DFT results

Crystal, Symmetry, System, Method, Remark, Result
BiSb3S3Te3, "Cm, #8", -, DFT-LDA, -, harmonic mean of the directional hole effective masses 0.430 m_0
LaSi2TaO8, "I-4m2, #119", -, DFT (PBE), doubtful, harmonic mean of the directional hole effective masses 1.349 m_0
K6NbSbSe8, "R3, #146", -, DFT (PBE), -, harmonic mean of the directional hole effective masses 1.343 m_0
MnS2, P-1, "sheet, 1 layer", PBE+D3(BJ), -, harmonic mean of the directional hole effective masses 1.851 m_0
MgScGaO4, "R3m, #160", -, r2SCAN meta-GGA, doubtful, harmonic mean of the directional hole effective masses 1.452 m_0
ordered Hf0.5Zr0.5Ge0.5Si0.5O4, "I-4, #82", -, DFT (PBE), doubtful, harmonic mean of the directional hole effective masses 1.508 m_0
AlInGa4N6, "Cm, #8", -, DFT-LDA, -, harmonic mean of the directional hole effective masses 0.444 m_0
ordered K0.5Na0.5TaO3, "R3, #146", -, DFT (PBE), -, harmonic mean of the directional hole effective masses 4.098 m_0; ΔH_mix relative to NaTaO3 (R-3) and KTaO3 (R-3) 13.68 meV/atom
CdZnSnO4, "Imma, #74", -, PBEsol+U, doubtful: the gap is so narrow that the bands may be inverted, harmonic mean of the directional hole effective masses 1.488 m_0
In3Ga3S2Se4, "Cm, #8", -, PBEsol+D3(BJ), -, harmonic mean of the directional hole effective masses 0.179 m_0
K2AgVS4, Fddd, -, MS2, -, harmonic mean of the directional hole effective masses 1.259 m_0
HfTiGe2Te8, Cm, -, r2SCAN+rVV10, doubtful: the gap is so narrow that the bands may be inverted, harmonic mean of the directional hole effective masses 0.368 m_0
Sn2PtSSe5, "Cm, #8", "2D sheet, 2 ML", DFT-LDA, doubtful, harmonic mean of the directional hole effective masses 1.413 m_0
ordered W0.5Mo0.5S2, "Cm, #8", "2D sheet, 2 ML", PBE+D3(BJ), -, harmonic mean of the directional hole effective masses 0.935 m_0
ordered AlP0.5Sb0.125As0.375, "R3m, #160", -, DFT (PBEsol), -, harmonic mean of the directional hole effective masses 0.260 m_0; ΔH_mix relative to Al2PAs (R3m) and Al2PSb (R3m) 8.802 meV/atom
ordered SnSe1.25S0.75, "Cm, #8", -, DFT-LDA, -, harmonic mean of the directional hole effective masses 1.091 m_0
ordered Sc0.75Al0.125In0.125N, "Pmm2, #25", -, DFT (PBEsol), -, harmonic mean of the directional hole effective masses 0.459 m_0; ΔH_mix relative to Sc3InN4 (Pmmm) and Sc3AlN4 (Pmmm) -1.995 meV/atom
ordered WS1.5Se0.5, "P2/m, #10", "2D sheet, 2 ML", DFT-LDA, -, harmonic mean of the directional hole effective masses 1.136 m_0
Sb2Se3, Pnma, "sheet, 2 layers", PBE+D3(BJ), -, harmonic mean of the directional hole effective masses 0.794 m_0
WSSe, "P-3m1, #164", "2D sheet, 1L nanosheet", r2SCAN meta-GGA, -, harmonic mean of the directional hole effective masses 0.457 m_0
ordered K0.5Na0.5LaTi2O6, "Imm2, #44", -, SCAN, doubtful, harmonic mean of the directional hole effective masses 1.260 m_0
Cs2TiBrICl4, I4mm, -, optB88-vdW, -, harmonic mean of the directional hole effective masses 0.943 m_0; ΔH_mix relative to Cs2TiBrI5 (I4mm) and Cs2TiBrCl5 (I4mm) 7.600 meV/atom
Ga6PN5, "P31m, #157", -, DFT (PBE), -, harmonic mean of the directional hole effective masses 0.370 m_0; Hill shear modulus 88.01 GPa; aggregate Young's modulus Y (VRH) 220.1 GPa; largest normal-mode wavenumber at the simulation cell's Brillouin-zone center 624.5 cm⁻¹; ΔH_mix relative to GaP (P3m1) and GaN (P3m1) 102.8 meV/atom; Poisson's ratio from the Hill-averaged bulk and shear moduli 0.250
Sn3SiS8, C2, -, DFT (PBEsol), doubtful, harmonic mean of the directional hole effective masses 0.915 m_0